{"formula": "monoclinic HfO2", "case": "N-on-O substitution, charge 0, spin 1/2, on the O site with 3 Hf at a mean 2.08 Å, about C1 symmetry, nucleus: O with 3 Hf at 2.05 to 2.13 Å, 2.79 Å from the atom with the most spin", "xc": "r2SCAN on HSE06 geometries", "remark": "this charge is never the stable one", "eQV_zz/h at the ¹⁷O nucleus [MHz]": -0.45, "Voronoi spin population of the atom [electrons]": 0.031}
{"formula": "amorphous gallium zinc oxide with an atomic Ga:Zn ratio of 1:5", "case": "Zn atom (with a share of the trapped electrons; neighbours O at 1.96 and 2.07 Å; nearest metal Zn at 2.41 Å; 3.46 Å from the defect) at interstitial H (charge -1; as a hydroxyl; nearest metals Zn at 2.5 Å, Zn at 2.5 Å, Zn at 2.6 Å, Zn at 2.6 Å and Zn at 3.1 Å)", "xc": "HSE06 on r2SCAN geometries", "remark": "such values missed their lab check; a learned potential made the glass; metals trap two of the electrons, and in HSE06 such forms are almost never as stable as charge +1; includes a lasting rearrangement of the glass", "zinc-67 quadrupolar coupling C_Q [MHz]": 40.2, "ηQ": 0.55}
{"formula": "alpha-quartz SiO2", "sg": "P3_221, trigonal", "case": "complex of interstitial O and a C-on-Si substitution, in the q = 0 charge state", "xc": "r2SCAN", "remark": "such values missed their lab check", "initial-state shift in O 1s core-electron binding energy (ΔCEBE) from its perfect-crystal value, for a single atom 0.7 Å from the defect center [eV]": 2.10, "initial-state ΔEB(O 1s), defective minus perfect crystal, for a single atom 1.7 Å from the defect centre (lower signed value of 2 site types there) [eV]": 0.57, "initial-state chemical shift of the oxygen 1s binding energy, referenced to the perfect lattice, for the atom with the higher value of 2 distinct kinds lying 1.7 Å from the centre of the defect [eV]": 0.77, "initial-state ΔEB(O 1s), defective minus perfect crystal, for a single atom 1.8 Å from the defect centre (lower signed value of 2 site types there) [eV]": 0.56, "initial-state chemical shift of the oxygen 1s binding energy, referenced to the perfect lattice, for the atom with the higher value of 2 distinct kinds lying 1.8 Å from the centre of the defect [eV]": 1.32, "initial-state shift in O 1s core-electron binding energy (ΔCEBE) from its perfect-crystal value, for a single atom 3.0 Å from the defect center [eV]": 0.06}
{"formula": "aqueous conversion of [B(C2H3O2)(OH)2] (trigonal planar, singlet, ligand bound by 1 carboxyl O) to [B(C2H3O2)(OH)2(H2O)] (tetrahedral, singlet, ligand bound by 1 carboxyl O)", "case": "balanced by liquid water; ligand, in any protonation state: acetate", "xc": "ωB97M-V/SMD//B3LYP-D4 with no outer waters", "remark": "not checked against measurements", "Gibbs energy change under standard-state conditions at 25 °C [kJ mol⁻¹]": 27.8}
{"formula": "NH2/NH-terminated amorphous Si3N4 (4.3 NH2/nm², 4.3 NH/nm²)", "case": "1-hexene adsorbed, surface cell area 1.16 nm²", "xc": "ωB97M-V//r2SCAN+rVV10", "remark": "not checked against measurements; one patch of a glass that a learned potential made; the slab has a lower form", "ΔE_ads for the molecularly adsorbed state (negative = stable) [eV]": -0.72}
{"formula": "displacement of 4 H2O from aqueous [Sn(H2O)5]²⁺ by C6H5O7³⁻ to form [Sn(C6H5O7)(H2O)]⁻", "case": "ligand, in any protonation state: citrate", "xc": "ωB97M-V/SMD//B3LYP-D4 with no outer waters", "remark": "this method missed its lab check; the method's mean absolute error on like measurements is 8.1 log units", "log10 of the association constant at 25 °C": 29.5, "standard molar Gibbs energy of reaction at 25 °C [kJ mol⁻¹]": -168.3}
{"formula": "cubic Si", "sg": "Fd-3m, cubic", "case": "B_Si at the perfect screw dislocation, Burgers vector 1/2⟨110⟩, line along ⟨110⟩, core structure: glide set, reconstructed with a double period, one defect per 15.4 Å of line", "xc": "HSE06 on r2SCAN geometries", "remark": "not checked against measurements", "lowest-formation-energy charge state in the dislocation core, EF at midgap [e]": -1, "lowest-formation-energy charge state in the bulk crystal, EF at midgap [e]": -1}
{"formula": "gas-phase reaction Zn(OEt)2 → ZnH(OEt) + MeCHO", "xc": "r2SCAN-D4//PBE0-D3(BJ)", "remark": "not checked against measurements", "one-step activation enthalpy at 298 K [kJ mol⁻¹]": 131.2}
{"formula": "4H-SiC", "sg": "P63mc", "case": "Cl on C's site, 4H polytype, hexagonal (h) C site, charge +3", "xc": "PBEsol (partly with r2SCAN force constants) + T-matrix", "remark": "not checked against measurements; the defect's scattering is probably a little low; a weak resonance can come from the cell's size; from a small supercell, whose images affect the defect strongly", "phonon frequency at the scattering resonance [THz]": 6.2}
{"formula": "Y- and Ta-codoped o-ZrO2 (Pca2₁), Y at 6.25% and Ta at 6.25% of the cation sublattice", "case": "fully relaxed Zr28Y2Ta2O64 supercell, one special quasi-random structure", "xc": "HSE06", "remark": "not checked against measurements", "mean high-frequency relative permittivity": 4.67}
{"formula": "clean AlN(11-20)", "case": "neutral C atom on N's site, 1.07 nm² cell", "xc": "r2SCAN+rVV10", "remark": "its k-points omit Γ, so the gap may be too wide", "highest occupied level of the slab (with C in the top atomic layer, relative to vacuum) [eV]": -5.79, "lowest unoccupied level of the slab (with C in the top atomic layer, relative to vacuum) [eV]": -3.88, "highest occupied level of the slab (with C in the second atomic layer, relative to vacuum) [eV]": -5.79, "lowest unoccupied level of the slab (with C in the second atomic layer, relative to vacuum) [eV]": -4.85}
{"formula": "gas-phase fragmentation of BHF⁺ to F⁺ and neutral BH", "xc": "ωB97M-V//ωB97X-D3(BJ)", "remark": "not checked against measurements", "dissociation energy at 0 K [eV]": 15.89}
{"formula": "reaction 3 Ir(acac)(CO)2(g) + 5 SiH3CH3(g) → Ir3Si5(s) + 3 CH3C(O)CHCCH2(g) + C2H4(g) + 9 CO(g) + 29/2 H2(g)", "case": "acac: acetylacetonate", "xc": "optB88-vdW//rev-vdW-DF2", "remark": "this method missed its lab check, putting depositions too far uphill", "ΔE_elec of reaction [eV]": 13.12, "reaction Gibbs energy at 200 °C with all gaseous species at partial pressures of 1 bar [eV]": -1.45, "reaction Gibbs energy at 300 °C with all gaseous species at partial pressures of 1 bar [eV]": -3.99, "reaction Gibbs energy at 400 °C with all gaseous species at partial pressures of 1 bar [eV]": -6.55}
{"formula": "tetragonal MoSi2", "sg": "I4/mmm, tetragonal", "case": "freestanding 2.96 nm (101) film, 30 atomic layers thick, Si surface and Mo subsurface layers on each side, 0.99 Å apart before relaxation", "xc": "PBEsol on rescaled r2SCAN geometries", "remark": "this method missed its lab check on elements' work functions", "Φ [eV]": 5.05}
{"formula": "low-density amorphous InGaZnO4 (5.24 g/cm³)", "case": "metal with a share of the trapped electrons at interstitial H (charge -1; with two electrons trapped on metals)", "xc": "r2SCAN", "remark": "such values missed their lab check; a learned potential made the glass; some sites may ionize in a larger cell; most sites include a lasting rearrangement of the glass; most sites are probably less stable than at charge +1", "average magnitude of C_Q(⁶⁷Zn) over 4 such Zn sites [MHz]": 23.6, "lower end of the range of ⁶⁷Zn C_Q magnitudes across 4 sites occupied by zinc [MHz]": 11.6, "⁶⁷Zn C_Q magnitude (max of 4 Zn sites) [MHz]": 41.4, "standard deviation (1σ) of the magnitude of the ⁶⁷Zn quadrupolar coupling constant C_Q over 4 Zn sites [MHz]": 12.6}
{"formula": "polar orthorhombic (Pca21) ZrO2 with Sc on 6.25% of the cation sites and compensating vacancies on 1.56% of the O sites", "case": "(001) film at -2% biaxial strain, one quasi-random Zr30Sc2O63 cell", "xc": "PBEsol", "remark": "not checked against measurements", "a-axis lattice constant [Å]": 5.141, "b [Å]": 4.949, "cell length c [Å]": 5.151}